Within HSE06 hybrid DFT, Ni2CuIn2 [P-3m1] is found to have a density of states within about 0.2 eV of the Fermi level of 0.417 states/eV per atom.
Within SG4, neutral Rb on the Au site (Rb_Au) in RbMgAuTe2 [C2/m] (vs. pure elements, 30 atoms/cell) (remark: doubtful: it includes the strain energy of another functional's geometry) is found to have a defect formation energy of -1.43 eV.
A neutral O vacancy (site 1 of 2) in Ac2CoCuO6 [C2/m] (40-atom cell) was studied in GGA-PBEsol, where its density of states within about 0.4 eV of the Fermi level equals 0.547 states/eV per atom, its spin polarisation near the Fermi level equals -55.88 % and its largest spin moment on one atom equals 1.431 μB.
Within optB88-vdW, a slab model of the (110) surface of CrRuIrGa (t ≈ 10 Å, outermost Cr atoms replaced with Mo) is found to have a density of states within about 0.2 eV of the Fermi level of 0.640 states/eV per atom, a spin polarisation near the Fermi level of 29.25 % and a largest spin moment on one atom of 2.265 μB.